Computed values

rhombohedral KRb2YI6 (space group R-3, #148)
functional: PBEsol
static permittivity: 6.6

Sr4PoS3 (space group Pm-3m)
functional: PBEsol
static permittivity: 16.2

monoclinic BaNb2O6 (barium metaniobate) (space group C2/m, #12)
functional: r2SCAN
static permittivity: 16.3
experiment: BaNb2O6 (hexagonal): static permittivity = 42 (ceramic, microwave frequency)

Rb4SSe (space group P4/mmm), +1% biaxial strain in the (001) plane
functional: r2SCAN
static permittivity: 5.9

monoclinic CsHF (space group C2/m, #12)
functional: r2SCAN
static permittivity: 5.6

TaNO (space group I41md), +1.5% biaxial strain in the (001) plane, other dimensions held
functional: r2SCAN
static permittivity: 42.5

YBi3O4Se2 (space group Amm2), -1% biaxial strain in the (001) plane
functional: PBEsol
static permittivity: 59.3

ZnPtO3 (space group R3c)
functional: r2SCAN+D3(BJ)
remark: doubtful
static permittivity: 13.5

tetragonal Cs2K2OAt2 (space group I4/mmm, #139)
functional: r2SCAN
static permittivity: 6.8

cubic CsKBr2 (space group Fm-3m, #225)
functional: LDA
static permittivity: 8.4

tetragonal LaYV2O8 (space group I-4m2, #119)
functional: PBEsol
static permittivity: 12.5

rhombohedral Mg2Zn5S7 (space group R3m, #160)
functional: PBEsol
static permittivity: 8.3

triclinic AlPS3Se (space group P1, #1), +1.6% biaxial strain in the (001) plane, other dimensions held
functional: PBEsol
static permittivity: 8.2

rhombohedral RbK2LaBr6 (space group R3, #146)
functional: PBEsol
static permittivity: 5.7

monoclinic InOF (indium oxyfluoride) (space group P21/c, #14)
functional: r2SCAN+D4
remark: doubtful
static permittivity: 17.4

tetragonal Cs4NaLi3Se4 (space group I-42m, #121)
functional: PBEsol
static permittivity: 9.6